Formula  System  Theory  Remark  Result
Si(110) whose top-layer Si atoms each carry one H  etch step OH(g) → OH (on the site's own Si and its neighbour Si), with the surface's Si-Si parted (the first reaction of OH• near the Si-Si back bond of (*Si)(*SiH)2Si(OH)), 1.25 nm^2 surface supercell  r2SCAN+rVV10  -  interatomic Si-O distance in the activated complex (bond made by the reaction) 1.92 Å; minimum possible magnitude of the TS imaginary frequency 260 1/cm
a-SiO₂ (1.4 free OH nm⁻²)  etch step (*O)3SiF + H2O(g) → (*O)2SiF(OH) + *OH (H2O breaking the Si-O back bond), attack on the 1.65 Å bond of the Si with pre-reaction bonds to F (1.58 Å) and O (1.63, 1.63, 1.65 Å), in a cell of 1.45 nm²  r2SCAN+rVV10  one patch of a glass that a learned potential made; one site of one small amorphous model; the surface is metastable, as it has a lower form  Si-O distance at the transition state (a bond that the reaction forms) 1.73 Å; O-H distance at the transition state (a bond that the reaction forms) 1.62 Å; scissile O–H bond length in the transition structure 1.01 Å; scissile Si–O bond length in the transition structure 2.23 Å; lower bound on the magnitude of the TS imaginary frequency 385 1/cm
β-Si3N4(0001) with 6.0 F and 6.0 NH per nm²  etch step (*N)SiF3 + H2O(g) → *NH + SiF3(OH)(g) (H2O breaking the last Si-N back bond; once the site has reacted with 2 HF), 1.50 nm² cell  r2SCAN+rVV10  -  Si-O distance at the transition state (a bond that the reaction forms) 1.82 Å; N-H distance at the transition state (a bond that the reaction forms) 1.25 Å; scissile O–H bond length in the transition structure 1.29 Å; scissile Si–N bond length in the transition structure 1.88 Å; lower bound on the magnitude of the TS imaginary frequency 988 1/cm